Computed values

PBEsol predicts that the (100) surface of CuBiS2 [Fdd2] (9.5 Å film) has an E<sub>surf</sub> of 0.27 J/m2.

PBEsol predicts that the (11-20) surface of Pb2STe [R3m] (6.4 Å film) has an E<sub>surf</sub> of 0.33 J/m2.

r2SCAN+rVV10 gives the (100) surface of ScGeSe [P4/nmm] (9.2 Å film) an E<sub>surf</sub> of 1.33 J/m2.

PBEsol predicts that the (110) facet of Ag<sub>4</sub>Sn [I4/m] (4.6 Å slab) has an E<sub>surf</sub> of 1.15 J/m2.

optB88-vdW predicts that the (001) facet of BaCdO<sub>2</sub> [Pnma] (6.0 Å slab) (remark: doubtful: it includes the strain energy of another functional's geometry) has an E<sub>surf</sub> of 1.16 J/m2.

PBEsol gives the (10-10) surface of Pt2PdTe6 [P-31m] (12.1 Å film) an E<sub>surf</sub> of 0.89 J/m2.

PBEsol gives the (110) facet of Ti<sub>8</sub>ZnSb<sub>2</sub> [C2/m] (7.8 Å slab) an E<sub>surf</sub> of 1.83 J/m2.

PBEsol gives the (11-20) facet of V<sub>2</sub>NAs [P6<sub>3</sub>/mmc] (4.6 Å slab) an E<sub>surf</sub> of 1.80 J/m2.